Calculated properties

OH-terminated α-cristobalite SiO2(101) with 4.9 OH nm⁻² as single silanols, reaction O-H* + BCl3 + NMe3 → O-BCl2* + NMe3·HCl (first ligand exchange), 1.63 nm² cell by transition-state theory on HSE06-D3(BJ)//r2SCAN+rVV10 with a CCSD(T) cluster correction (remark: r2SCAN+rVV10 missed its lab check on barriers; a higher saddle may lie on the way; other bonds change too) → log10 surface reaction rate constant (s⁻¹, from the adsorbed state, 100 °C) 1.6, log10 surface reaction rate constant (s⁻¹, from the adsorbed state, 200 °C) 4.3, log10 surface reaction rate constant (s⁻¹, from the adsorbed state, 300 °C) 6.1, log10 surface reaction rate constant (s⁻¹, from the adsorbed state, 400 °C) 7.4
bare β-Si3N4(0001), reaction ZrCp(NMe2)3 → Zr(C5H5)(NMe2)2* + NMe2* (dissociative adsorption), 1.50 nm² cell by transition-state theory on rev-vdW-DF2//r2SCAN+rVV10 (remark: r2SCAN+rVV10 missed its lab check on barriers) → log10 surface reaction rate constant (s⁻¹, from the adsorbed state, 100 °C) -2.8, log10 surface reaction rate constant (s⁻¹, from the adsorbed state, 200 °C) 0.4, log10 surface reaction rate constant (s⁻¹, from the adsorbed state, 300 °C) 2.6, log10 surface reaction rate constant (s⁻¹, from the adsorbed state, 400 °C) 4.1